hybrid DFT (HSE06) run on aluminum nitride, Y_Al–Be_Al pair, charge 0, spin 1/2, about C1 symmetry, nucleus: Al with 4 N at 1.88 to 1.90 Å, 4.37 Å from the atom with the most spin (remark: the isotropic part lacks core polarization) finished: ²⁷Al isotropic hyperfine coupling constant = 15.3 MHz, ²⁷Al anisotropic hyperfine constant b (A∥ = a + 2b) = 3.94 MHz